Computed values

When V(Sc)^{0} in ScAlN2 (P3m1) (36-atom cell) is calculated with DFT (LDA), the mean radial shift ⟨Δr⟩ of the defect's first neighbours (negative if inward) is -0.002 Å and the max. displacement of host atoms is 0.163 Å.
We ran DFT (PBEsol) on Mg(Zn)^{0} in MgZn4O5 (I-4) (40-atom cell) and found that its mean radial shift ⟨Δr⟩ of the defect's first neighbours (negative if inward) is -0.004 Å and its max. displacement of host atoms is 0.015 Å.
We ran DFT (PBE) on a neutral Ga-on-P antisite in CaGa2P2 (P63/mmc) (30-atom cell) and found that its mean radial shift ⟨Δr⟩ of the defect's first neighbours (negative if inward) is 0.053 Å and its max. displacement of host atoms is 0.135 Å.
We ran DFT (PBEsol) on a neutral K vacancy in K2Sn2O3 (I213) (28-atom cell) and found that its mean radial shift ⟨Δr⟩ of the defect's first neighbours (negative if inward) is 0.150 Å and its max. displacement of host atoms is 0.207 Å.
When V(Sn)^{0} (6-fold site) in Pt2Sn3 (P63/mmc) (30-atom cell) is calculated with DFT (PBEsol), the mean radial shift ⟨Δr⟩ of the defect's first neighbours (negative if inward) is 0.152 Å and the max. displacement of host atoms is 0.213 Å.
When V(Ge)^{0} in Heusler Ni2ZnGe (32-atom cell) is calculated with DFT (PBEsol), the mean radial shift ⟨Δr⟩ of the defect's first neighbours (negative if inward) is 0.055 Å and the max. displacement of host atoms is 0.095 Å.
When V(Se)^{0} (site 4 of 7) in Nb2W2SSe7 (P3m1) (48-atom cell) is calculated with PBE+D3(BJ), the mean radial shift ⟨Δr⟩ of the defect's first neighbours (negative if inward) is 0.149 Å and the max. displacement of host atoms is 0.269 Å.
When V(Co)^{0} in B20 CoGe (P213) (32-atom cell) is calculated with DFT (PBEsol) (remark: doubtful: the result may have an error that comes from the set-up or the analysis), the mean radial shift ⟨Δr⟩ of the defect's first neighbours (negative if inward) is -0.037 Å.
When V(O)^{0} in MgHfO3 (R3c) (40-atom cell) is calculated with DFT (PBEsol), the mean radial shift ⟨Δr⟩ of the defect's first neighbours (negative if inward) is -0.007 Å and the max. displacement of host atoms is 0.063 Å.
When a neutral Mg-on-Zn antisite (site 3 of 3) in Mg2Zn3S5 (Cm) (30-atom cell) is calculated with DFT (r2SCAN), the mean radial shift ⟨Δr⟩ of the defect's first neighbours (negative if inward) is 0.079 Å and the max. displacement of host atoms is 0.083 Å.
We ran DFT (r2SCAN) on a neutral Ti vacancy (site 2 of 4) in Ti8Si7Ge (P2/m) (32-atom cell) and found that its mean radial shift ⟨Δr⟩ of the defect's first neighbours (negative if inward) is -0.046 Å and its max. displacement of host atoms is 0.095 Å.
We ran DFT (PBE) on Zn(Ag)^{0} (next to 10 Ag and 2 Zn) in ZnAg3 (Cmmm) (32-atom cell) and found that its mean radial shift ⟨Δr⟩ of the defect's first neighbours (negative if inward) is -0.022 Å and its max. displacement of host atoms is 0.038 Å.
We ran DFT (r2SCAN) on V(N)^{0} in TiNbCN (R3m) (28-atom cell) and found that its mean radial shift ⟨Δr⟩ of the defect's first neighbours (negative if inward) is 0.068 Å and its max. displacement of host atoms is 0.096 Å.
When V(Al)^{0} in InAlN2 (P3m1) (36-atom cell) is calculated with DFT (r2SCAN), the mean radial shift ⟨Δr⟩ of the defect's first neighbours (negative if inward) is 0.368 Å and the max. displacement of host atoms is 0.403 Å.
When V(Te)^{0} (site 6 of 8) in Ge2BiSb3Te8 (Pm) (28-atom cell) is calculated with rev-vdW-DF2, the mean radial shift ⟨Δr⟩ of the defect's first neighbours (negative if inward) is -0.153 Å and the max. displacement of host atoms is 0.357 Å.
We ran DFT (PBEsol) on V(O)^{0} (next to 1 Ge, 1 Hf and 1 Si) in HfGe2SiO8 (Cmmm) (24-atom cell) and found that its mean radial shift ⟨Δr⟩ of the defect's first neighbours (negative if inward) is -0.089 Å and its max. displacement of host atoms is 0.620 Å.
When V(Sn)^{0} (site 1 of 2) in Sn2GeSi5 (R3m) (32-atom cell) is calculated with DFT (r2SCAN), the mean radial shift ⟨Δr⟩ of the defect's first neighbours (negative if inward) is -0.814 Å and the max. displacement of host atoms is 2.814 Å.
When a neutral Y vacancy in LaYAl2O6 (R32) (40-atom cell) is calculated with DFT (PBE), the mean radial shift ⟨Δr⟩ of the defect's first neighbours (negative if inward) is 0.235 Å and the max. displacement of host atoms is 0.235 Å.
We ran DFT (PBE) on Ni(Cu)^{0} in Ni2Cu (P-3m1) (27-atom cell) and found that its mean radial shift ⟨Δr⟩ of the defect's first neighbours (negative if inward) is -0.010 Å and its max. displacement of host atoms is 0.017 Å.
When V(K)^{0} in K2Se (I4/mmm) (under +1.5% of biaxial strain in the (001) plane, 24-atom cell) is calculated with DFT (PBEsol), the mean radial shift ⟨Δr⟩ of the defect's first neighbours (negative if inward) is 0.129 Å and the max. displacement of host atoms is 0.213 Å.
When V(Li)^{0} in NaLiNb2O6 (R3) (40-atom cell) is calculated with DFT (PBEsol), the mean radial shift ⟨Δr⟩ of the defect's first neighbours (negative if inward) is 0.115 Å and the max. displacement of host atoms is 0.153 Å.
We ran r2SCAN+D3(BJ) on Se(Te)^{0} in WMoSe3Te (P3m1) (24-atom cell) and found that its mean radial shift ⟨Δr⟩ of the defect's first neighbours (negative if inward) is -0.033 Å and its max. displacement of host atoms is 0.034 Å.
We ran DFT (PBEsol) on V(Al)^{0} in wurtzite AlAs (36-atom cell) and found that its mean radial shift ⟨Δr⟩ of the defect's first neighbours (negative if inward) is -0.178 Å and its max. displacement of host atoms is 0.334 Å.
We ran DFT (r2SCAN) on V(Si)^{0} (site 2 of 4) in ZrTiSi4 (Amm2) (30-atom cell) and found that its mean radial shift ⟨Δr⟩ of the defect's first neighbours (negative if inward) is -0.036 Å and its max. displacement of host atoms is 0.256 Å.
We ran DFT (PBEsol) on Sb(Ga)^{0} (site 6 of 7) in Ga7AlP6Sb2 (Pm) (32-atom cell) and found that its mean radial shift ⟨Δr⟩ of the defect's first neighbours (negative if inward) is 0.276 Å and its max. displacement of host atoms is 0.343 Å.
When V(Ta)^{0} (site 2 of 2) in KLiTa2O6 (C2) (30-atom cell) is calculated with DFT (PBEsol), the mean radial shift ⟨Δr⟩ of the defect's first neighbours (negative if inward) is 0.038 Å and the max. displacement of host atoms is 0.687 Å.
We ran DFT (PBEsol) on V(In)^{0} in Y2ScInN4 (C2/m) (32-atom cell) and found that its mean radial shift ⟨Δr⟩ of the defect's first neighbours (negative if inward) is 0.140 Å and its max. displacement of host atoms is 0.151 Å.
We ran DFT (PBEsol) on V(Ni)^{0} in Zr3Ni3Sb4 (I-43d) (40-atom cell) and found that its mean radial shift ⟨Δr⟩ of the defect's first neighbours (negative if inward) is -0.058 Å and its max. displacement of host atoms is 0.088 Å.
When V(O)^{0} (next to 1 Nb and 1 Ta) in TaNbO5 (Pmc21) (28-atom cell) is calculated with DFT (PBEsol), the mean radial shift ⟨Δr⟩ of the defect's first neighbours (negative if inward) is 0.127 Å and the max. displacement of host atoms is 0.159 Å.
When V(N)^{0} in HfZrN2 (P-6m2) (36-atom cell) is calculated with DFT (PBEsol), the mean radial shift ⟨Δr⟩ of the defect's first neighbours (negative if inward) is 0.038 Å and the max. displacement of host atoms is 0.082 Å.
When Ge(Si)^{0} (site 7 of 9) in GeSi9 (Cm) (30-atom cell) is calculated with DFT (PBE), the mean radial shift ⟨Δr⟩ of the defect's first neighbours (negative if inward) is 0.043 Å and the max. displacement of host atoms is 0.045 Å.
When a neutral W-on-Mo antisite (next to 1 S and 5 Se) in WMoS2Se2 (Pm) (24-atom cell) is calculated with PBE+D3(BJ), the mean radial shift ⟨Δr⟩ of the defect's first neighbours (negative if inward) is 0.004 Å and the max. displacement of host atoms is 0.005 Å.